Calculated properties

monoclinic Pb8Se3TeS4 (space group Pm, #6); HSE06 hybrid DFT (remark: doubtful: it includes the strain energy of another functional's geometry); formation energy referenced to the P2/m phases of Pb8Se3Te5 and Pb8Se3S5 12.56 meV/atom
RbBS2 (space group R-3c), (10-10) surface, 7.6 Å film; HSE06 hybrid DFT; E_vac − E_VBM 5.33 eV
M'-type yttrium tantalate; evGW@r2SCAN; E_onset (α = 10 μm⁻¹) 7.205 eV; 589 nm reflectivity 10.91 %; RI at 589 nm 1.987; extinction coefficient κ (λ = 589 nm) 0.000; RI at 193 nm 2.396; extinction coefficient κ (λ = 193 nm) 0.000
tetragonal Ta3Ir4Al (space group P4/mmm, #123); rSCAN; electronic DOS in a window of about ±0.4 eV centered on the Fermi energy 0.581 states/eV per atom
8H-zinc sulfide (space group P63mc, #186), bismuth atom occupying a sulfur lattice site (site 1 of 4), 1 in 32; CAM-B3LYP (remark: doubtful); theoretical maximum bandgap in the neighbourhood of the Fermi energy 1.624 eV; total spin moment per cell 0.000 μB; largest on-site spin moment 0.000 μB [measured: undoped ZnS (8H, P63mc): band gap = 3.83 eV]
AuCu3-type YPd3; MS1; electronic DOS in a window of about ±0.2 eV centered on the Fermi energy 0.610 states/eV per atom; average Fermi velocity 4.004 10⁵ m/s
(010)-oriented orthorhombic LiNd2O3H surface (space group Immm, #71), 7.3 Å film; r2SCAN meta-GGA; net magnetization 0.86 μ_B/atom
hexagonal Rh2Al5 (space group P63/mmc, #194), zinc atom occupying a rhodium lattice site (12-fold site), 1 in 8; r2SCAN meta-GGA; a-axis length 7.934 Å; c-axis lattice parameter 7.819 Å; doped-site bond distance d_avg, averaged over the 12 nearest neighbours 2.730 Å; atomic volume change ΔΩ/Ω0 0.780 %
KAgReBr3Cl3 (space group P1); r2SCAN meta-GGA; net magnetization 0.33 μ_B/atom
hexagonal Ti3Se4 (space group P63/m, #176), carbon atom occupying a selenium lattice site (6-fold site), 1 in 16; BEEF-vdW (remark: doubtful: it includes the strain energy of another functional's geometry); energy of substitution 1.97 eV
BaPd6Si4 (space group P-6m2), In substituting for Si (8-fold site), 1 in 12; r2SCAN+SOC (remark: doubtful: it includes the strain energy of another functional's geometry); energy of substitution 0.30 eV
(100)-oriented monoclinic AgPb2ClBr4 surface (space group C2/m, #12), 17.8 Å film; HSE06 hybrid DFT; theoretical bandgap 3.02 eV
rhombohedral KNa2LaCl6 (space group R3, #146), neutral lanthanum on the sodium site (site 2 of 2), 30-atom cell; HSE06 hybrid DFT (remark: doubtful); total spin moment per cell 2 μB; largest on-site spin moment 0.477 μB
monoclinic FeCo2Pt3 (space group Cm, #8); r2SCAN meta-GGA; electronic DOS in a window of about ±0.4 eV centered on the Fermi energy 0.791 states/eV per atom; spin polarization ratio near the Fermi energy -56.07 %; largest on-site spin moment 3.127 μB
Mn2Ni3Ge (space group R-3m), Ga substituting for Ge, 1 in 4; r2SCAN meta-GGA; a-axis length 4.824 Å; c-axis lattice parameter 11.25 Å; doped-site bond distance d_avg, averaged over the 6 nearest neighbours 2.348 Å; atomic volume change ΔΩ/Ω0 -0.006 %
Ga2Sn2Bi (space group I4/mmm), (101) surface, 11.2 Å film; TM (remark: doubtful: it includes the strain energy of another functional's geometry); E_surf 0.60 J/m2
monoclinic La3Zn8In3 (space group C2/m, #12), neutral lanthanum on the indium site (8-fold site), 28-atom cell, from the pure elements; MACE-MPA-0 (machine-learned potential); energy of formation 0.77 eV
NbW2S3Se3 (space group P3m1), neutral W vacancy (site 2 of 2), 36-atom cell, from the pure elements; r2SCAN+rVV10; energy of formation 5.30 eV
In5GaSb6 (space group Cm), Te substituting for Sb (site 4 of 6), 1 in 18; r2SCAN meta-GGA; theoretical ε(lowest unoccupied) − ε(highest occupied) 0.000 eV
tetragonal HfZrTa2Ge2 (space group I4mm, #107), tungsten atom occupying a tantalum lattice site, 1 in 10; PET-MAD-S 1.6 (machine-learned potential); energy of substitution 0.50 eV
CaAlB3O7 (space group Cmme), neutral O vacancy (site 2 of 3), 48-atom cell; CAM-B3LYP; theoretical maximum bandgap in the neighbourhood of the Fermi energy 7.787 eV; theoretical ε(lowest unoccupied) − ε(highest occupied) 7.787 eV
orthorhombic Ti2Pt3Ni3 (space group Pmmm, #47), hafnium atom occupying a titanium lattice site, 1 in 8; r2SCAN meta-GGA; energy of substitution -0.34 eV
RuCo4Ni3 (space group Pmm2); DFT (PBEsol); average volume per atom 10.8 A^3/atom
CoSn, (10-10)-oriented slab, about 10 Å thick; rev-vdW-DF2; electronic DOS in a window of about ±0.2 eV centered on the Fermi energy 1.095 states/eV per atom
trigonal Nb10Si6C (space group P-31m, #162), neutral niobium vacancy defect (site 3 of 3), 34-atom cell; r2SCAN+D3(BJ); electronic DOS in a window of about ±0.4 eV centered on the Fermi energy 0.435 states/eV per atom
tetragonal Ta2W2Ru (space group I4/mmm, #139), neutral ruthenium on the tantalum site, 25-atom cell, from the pure elements; MS2 (remark: doubtful: it includes the strain energy of another functional's geometry); energy of formation 1.32 eV
Ti3CuAl2 (space group P2/m), neutral Al vacancy (site 1 of 3), 24-atom cell, from the pure elements; PET-MAD-S 1.6 (machine-learned potential); energy of formation 2.64 eV
(110)-oriented cubic RbKNaSb surface (space group F-43m, #216), 11.5 Å film; DFT (PBEsol); theoretical direct band gap 0.405 eV
(101)-oriented tetragonal Pd4Bi3 surface (space group I4/mmm, #139), 3.5 Å film; MACE-MPA-0 (machine-learned potential); E_surf 0.70 J/m2
rhombohedral Na3Sn2F6Cl (space group R-3c, #167), lead atom occupying a sodium lattice site (site 2 of 2), 1 in 6; HSE06 hybrid DFT (remark: doubtful: it includes the strain energy of another functional's geometry); energy of substitution 3.72 eV
(010)-oriented orthorhombic GdRu2B2 surface (space group Fddd, #70), 8.9 Å film; HSE06 hybrid DFT; electronic DOS in a window of about ±0.2 eV centered on the Fermi energy 0.268 states/eV per atom; spin polarization ratio near the Fermi energy 8.90 %; largest on-site spin moment 7.085 μB
monoclinic NbMoSe4 (space group C2/m, #12); HSE06+D3(BJ); theoretical bandgap 0.00 eV